crystal	space group	system	theory	remark	result
trigonal GeSi<sub>4</sub>C<sub>5</sub>	P3m1	-	PET-MAD-S 1.6 (machine-learned potential)	-	G<sub>Hill</sub> 170.7 GPa; polycrystalline Young's modulus (Hill) 400.1 GPa; C11 458.5 GPa; C12 102.6 GPa; C13 51.60 GPa; C33 502.0 GPa
TaCo4Al5	P4/mmm	-	DFT (PBEsol)	-	near-Fermi-level density of states (DOS, window half-width ≈ 0.2 eV) 0.481 states/eV per atom; G<sub>Hill</sub> 113.9 GPa; polycrystalline Young's modulus (Hill) 283.7 GPa; C11 323.8 GPa; C12 112.0 GPa; C13 133.4 GPa
monoclinic Bi<sub>2</sub>Sb<sub>2</sub>STe<sub>5</sub>	P2/m	(001)-plane biaxial strain: +1.5%, cell clamped out of plane	B1WC	-	computed direct band gap 0.626 eV
monoclinic Ba<sub>5</sub>SnS<sub>6</sub>	C2/m	-	HSE06 hybrid DFT	-	formation energy from the elements -1.95 eV atom⁻¹
monoclinic CrCu<sub>5</sub>	Cm	-	HSEsol	-	near-Fermi-level density of states (DOS, window half-width ≈ 0.4 eV) 0.240 states/eV per atom; maximum local spin moment 3.579 μ_B
ZrScFe7	Cm	-	r2SCAN meta-GGA	-	formation energy from the elements -0.11 eV atom⁻¹
tetragonal KLaSn<sub>2</sub>O<sub>6</sub>	I-42m	biaxial ε<sub>∥</sub> = +1%, (001) plane	r2SCAN meta-GGA	-	computed direct band gap 2.268 eV
Ta2SnO6	C2/c	-2% uniaxial strain along [010]	r2SCAN meta-GGA	-	computed direct band gap 2.429 eV
Zr7C3N4	R-3m	-1.5% uniaxial strain along [11-20]	WC	-	near-Fermi-level density of states (DOS, window half-width ≈ 0.4 eV) 0.271 states/eV per atom
Ta7Pt6	R-3m	-	r2SCAN meta-GGA	-	near-Fermi-level density of states (DOS, window half-width ≈ 0.4 eV) 0.659 states/eV per atom; G<sub>Hill</sub> 135.1 GPa; polycrystalline Young's modulus (Hill) 346.7 GPa; C11 495.5 GPa; C12 161.5 GPa; C13 152.3 GPa
SrHgF4	Cmcm	-	HSE06 hybrid DFT	-	atomic volume 18.7 Å³ per atom
tetragonal TaNbAu<sub>8</sub>Ag<sub>2</sub>	P4/mmm	under uniaxial strain of -1.5% in the [001] direction	rMS-RPBEl	-	near-Fermi-level density of states (DOS, window half-width ≈ 0.4 eV) 0.468 states/eV per atom
tetragonal Mn<sub>2</sub>FeAl<sub>3</sub>	P4/mmm	biaxial ε<sub>∥</sub> = -2%, (001) plane	DFT (PBEsol)	-	a 2.787 Å; lattice constant c 9.274 Å; crystal density 5.686 g/cm³; average nearest-neighbor distance 2.481 Å; minimum first-shell distance around Al 2.422 Å; longest Al bond length in the first coordination shell 3.230 Å
PdNiAu6	I4/mmm	-2% biaxial strain in the (001) plane	r2SCAN meta-GGA	-	near-Fermi-level density of states (DOS, window half-width ≈ 0.2 eV) 0.486 states/eV per atom; ΔE vs. the undeformed cell 2.384 meV atom⁻¹; avg. in-plane stress (+ = tension) -1.154 GPa
monoclinic Ba<sub>5</sub>YC<sub>6</sub>	C2/m	under uniaxial strain of -1.5% in the [010] direction	DFT (PBEsol)	-	atomic volume 22.3 Å³ per atom
trigonal IrAlCoCu	P3m1	-	DFT (PBEsol)	-	formation energy from the elements -0.07 eV atom⁻¹
monoclinic Ge<sub>2</sub>BiSbS<sub>6</sub>	Cm	-	DFT (PBEsol)	-	crystal density 5.197 g/cm³; average nearest-neighbor distance 2.394 Å; a 20.96 Å; length of lattice vector b 3.850 Å; lattice constant c 5.399 Å; lattice angle β of the conventional cell 101.4 °
rhombohedral LaInSeTe	R3m	-	DFT (PBEsol)	-	G<sub>Hill</sub> 17.68 GPa; polycrystalline Young's modulus (Hill) 45.01 GPa; C11 55.96 GPa; C12 17.03 GPa; C13 25.10 GPa
Mo3ReSe4Te4	#6	+1% axial strain along [010] at fixed cross-section	rev-vdW-DF2	-	near-Fermi-level density of states (DOS, window half-width ≈ 0.4 eV) 0.294 states/eV per atom; ΔE vs. the undeformed cell 1.030 meV atom⁻¹; uniaxial normal stress (compression negative) 1.299 GPa
orthorhombic CsLiFeS<sub>2</sub>	Cmme	120° spiral spin structure	WC	-	magnetic moment per atom 0.00 Bohr magnetons per atom
orthorhombic In<sub>3</sub>NbO<sub>7</sub>	C222<sub>1</sub>	-	MACE-MPA-0 (machine-learned potential)	-	formation energy from the elements -1.96 eV atom⁻¹
monoclinic C<sub>2</sub>H<sub>6</sub>Hg	P2<sub>1</sub>/c	[001]–[010] shear strain: +3.38%	r²SCAN+D3(BJ)	doubtful	hole effective mass (harmonic mean over directions) 1.246 m0
orthorhombic RuPtAl	Cmcm	-	WC	-	near-Fermi-level density of states (DOS, window half-width ≈ 0.2 eV) 0.854 states/eV per atom
tetragonal Ba<sub>2</sub>PbSi<sub>2</sub>O<sub>7</sub>	I4/mmm	at 10 gigapascals	DFT (PBEsol)	-	computed direct band gap 3.123 eV